| Compound | System | Functional | Remark | Result | experiment |
|---|---|---|---|---|---|
| Ti5Ge3 on AlP(001) | - | r2SCAN with HSE06 band edges | this method failed a lab check: a barrier's change between two contacts on one III–V crystal; this method failed a lab check: a barrier's change between two nitrides or other such compounds on Si or Ge | n-type Schottky barrier height 0.66 eV; p-type Schottky barrier height 1.59 eV | - |
| Si(111) contacted by La$_{2}$Sb | - | r2SCAN with HSE06 band edges | this method failed its lab check | n-type Schottky barrier height 0.25 eV; p-type Schottky barrier height 0.87 eV | - |
| Sc in place of Ni at the interface of NiSi(001) on Si(001) | 1.12×10¹⁴ per cm² | HSE06 | another sort of site lies lower; a nearly equal site gives another shift; an idealized interface; the same calculation in r2SCAN failed its lab check | n-type Schottky barrier height 0.62 eV; p-type Schottky barrier height 0.53 eV | - |
| TaIr3 on Ge(001) | - | r2SCAN with HSE06 band edges | this method failed its lab check | n-type Schottky barrier height 0.52 eV; p-type Schottky barrier height 0.14 eV | - |
| 6H-SiC(0001) contacted by IrSi | - | r2SCAN with HSE06 band edges | this method failed its lab check | n-type Schottky barrier height 1.77 eV; p-type Schottky barrier height 1.14 eV | - |
| AlAs(001) contacted by YSi | - | r2SCAN with HSE06 band edges | this method failed a lab check: a barrier's change between two contacts on one III–V crystal; this method failed a lab check: a barrier's change between two nitrides or other such compounds on Si or Ge | n-type Schottky barrier height -0.09 eV; p-type Schottky barrier height 2.08 eV | - |
| cubic V$_{3}$Sb(100) deposited on orthorhombic KO(110) | - | r2SCAN+rVV10 with HSE06 band edges | this method failed a lab check: a barrier's change between two metals on one substrate | n-type Schottky barrier height 0.97 eV; p-type Schottky barrier height 3.26 eV | - |
| N_Ge or N_Si substitutional defect at the NiSi$_{0.5}$Ge$_{0.5}$(10-1)/Si$_{0.5}$Ge$_{0.5}$(111) interface | 1.88×10¹⁴ cm⁻² | HSE06 | another sort of site lies lower; a nearly equal site gives another shift; an idealized interface; the same calculation in r2SCAN failed its lab check | n-type Schottky barrier height 0.41 eV; p-type Schottky barrier height 0.51 eV | - |
| InGaAs$_{2}$(001) contacted by Hf | - | r2SCAN with HSE06 band edges | this method failed a lab check: a barrier's change between two contacts on one III–V crystal; this method failed a lab check: a barrier's change between two nitrides or other such compounds on Si or Ge | n-type Schottky barrier height -0.16 eV; p-type Schottky barrier height 0.68 eV | - |
| Pt(111) on TeO$_{2}$(101) (paratellurite structure) | - | r2SCAN+rVV10 with HSE06 band edges | - | n-type Schottky barrier height 2.14 eV | - |
| orthorhombic NiSi(011) deposited on orthorhombic Sb$_{2}$Se$_{3}$(101) | - | r2SCAN+rVV10 with HSE06 band edges | this method failed a lab check: a barrier's change between two metals on one substrate | n-type Schottky barrier height 0.54 eV; p-type Schottky barrier height 0.80 eV | - |
| Ge(001) contacted by Ta$_{2}$AlC | - | r2SCAN with HSE06 band edges | this method failed its lab check | n-type Schottky barrier height 0.49 eV; p-type Schottky barrier height 0.16 eV | - |
| cubic LuPd(100) deposited on tetragonal RuIn$_{3}$(001) | - | r2SCAN+rVV10 with HSE06 band edges | this method failed a lab check: a barrier's change between two metals on one substrate | n-type Schottky barrier height 0.40 eV; p-type Schottky barrier height 0.16 eV | - |
| Fm-3m Al(111) on Fd-3m Si(111) | - | r2SCAN+rVV10 with HSE06 band edges | this method failed a lab check: a barrier's change between two metals on one substrate | n-type Schottky barrier height 0.50 eV; p-type Schottky barrier height 0.62 eV | Al on Si: Schottky barrier for electrons = 0.72 eV (300 K, n-type), Schottky barrier for holes = 0.6 eV (p-type, approximate value) |
| diamond(001) contacted by ScH$_{2}$ | - | r2SCAN with HSE06 band edges | this method failed its lab check | n-type Schottky barrier height 3.97 eV; p-type Schottky barrier height 1.32 eV | - |
| Rh(001) on Sn-ended CaSnO3(010) (orthorhombic perovskite structure) | - | r2SCAN+rVV10 with HSE06 band edges | - | n-type Schottky barrier height 1.73 eV | - |
| orthorhombic MoP$_{2}$(010) deposited on orthorhombic InGaN$_{2}$(100) [wurtzite (11-20)] | - | r2SCAN+rVV10 with HSE06 band edges | this method failed a lab check: a barrier's change between two metals on one substrate | n-type Schottky barrier height -0.19 eV; p-type Schottky barrier height 1.79 eV | - |
| GaAs(001) contacted by Y$_{5}$Si$_{3}$ | - | r2SCAN with HSE06 band edges | this method failed its lab check | n-type Schottky barrier height 0.15 eV; p-type Schottky barrier height 1.08 eV | - |
| Cmcm YSi(001) on I4/mmm KAgO(110) | - | r2SCAN+rVV10 with HSE06 band edges | this method failed a lab check: a barrier's change between two metals on one substrate | n-type Schottky barrier height 0.23 eV; p-type Schottky barrier height 2.73 eV | - |
| Rh3Se8 on GaN(000-1) | - | r2SCAN with HSE06 band edges | this method failed its lab check | n-type Schottky barrier height 2.51 eV; p-type Schottky barrier height 0.64 eV | - |
| ScH2 on Ge(111) | - | r2SCAN with HSE06 band edges | this method failed its lab check | n-type Schottky barrier height 0.46 eV; p-type Schottky barrier height 0.19 eV | - |
| hexagonal V$_{2}$AlC(0001) deposited on rhombohedral MoS$_{2}$(0001) | - | r2SCAN+rVV10 with HSE06 band edges | this method failed a lab check: a barrier's change between two metals on one substrate | n-type Schottky barrier height 0.69 eV; p-type Schottky barrier height 0.72 eV | - |
| orthorhombic HfSi(001) deposited on cubic CaF$_{2}$(111) | - | r2SCAN+rVV10 with HSE06 band edges | this method failed a lab check: a barrier's change between two metals on one substrate | n-type Schottky barrier height 2.75 eV; p-type Schottky barrier height 6.74 eV | - |
| Si(001) contacted by Ir$_{2}$Si, with P segregated at the interface | - | r2SCAN with HSE06 band edges | this method failed its lab check | n-type Schottky barrier height 0.62 eV; p-type Schottky barrier height 0.50 eV | - |